Computed values

We ran HSE06 on Cl3 Ga2 I5 Y2 in #1 and found that its computed VBM–CBM gap is 2.5 eV.
We ran SevenNet-0 (machine-learned potential) on Cd4Hf3SnO12 in P-1 and found that its compression modulus is 168 GPa.
When Ag1 Au1 Ca1 Sr1 in #216 is calculated with PBEsol, the near-Fermi-level density of states (DOS, window half-width ≈ 0.2 eV) is 0.685 states/eV per atom, the mean carrier speed at the Fermi energy is 6.284 10⁵ m/s, the Voigt–Reuss–Hill shear modulus is 17.81 GPa, the E_VRH is 47.08 GPa, the c11 is 65.36 GPa and the c12 is 33.25 GPa.
We ran PBEsol on a neutral Ce-on-Fe antisite in CeFeSi in P4/nmm (24-atom cell) and found that its near-Fermi-level density of states (DOS, window half-width ≈ 0.4 eV) is 2.207 states/eV per atom.
We ran SevenNet-0+D3(BJ) (machine-learned potential) on Ag2 Ba1 Mg1 O8 V2 in #147 and found that its Voigt–Reuss–Hill shear modulus is 25.88 GPa, its E_VRH is 70.24 GPa, its c11 is 126.1 GPa, its c12 is 79.58 GPa, its c13 is 56.22 GPa and its c33 is 108.5 GPa.
When a neutral Te vacancy (next to 1 Bi and 2 Sb) in Bi3SbS2Te4 in P1 (30-atom cell, from the pure elements) is calculated with HSE06+D3(BJ) (remark: doubtful: it includes the strain energy of another functional's geometry), the E_form is 1.8 eV.
When Hf5NbC3 in P31m is calculated with PBEsol, the near-Fermi-level density of states (DOS, window half-width ≈ 0.4 eV) is 0.741 states/eV per atom, the Voigt–Reuss–Hill shear modulus is 52.51 GPa, the E_VRH is 141.1 GPa, the highest Gamma-point phonon wavenumber of the calculated cell is 622.6 1/cm, the Nb2C–Hf2C mixing energy (P-3m1 endmembers as reference) is 11.45 meV per atom and the Hill-averaged Poisson ratio is 0.343.
We ran PBEsol on Hf4C3 in R-3m and found that its mean atomic volume is 14 Å³ per atom.
We ran PBEsol on Cs1 S1 Se2 V1(010) in #2 (slab thickness = 13.1 Å) and found that its surface energy σ is 0.3 J m⁻².
When Ga2 Mo1 Nb2 in #127 is calculated with SevenNet-0 (machine-learned potential), the mean atomic volume is 17 Å³ per atom.
We ran r2SCAN+SOC on Ag2 La1 Sn2 in #139 and found that its near-Fermi-level density of states (DOS, window half-width ≈ 0.2 eV) is 0.254 states/eV per atom.
We ran PBEsol on the (110) surface of SbPS4 in C2221 (10.9 Å film) (remark: doubtful: the cells may differ in a second way, such as a distortion that only some of them made, so their differences needn't come from the stated change) and found that its surface energy σ is -0.1 J m⁻².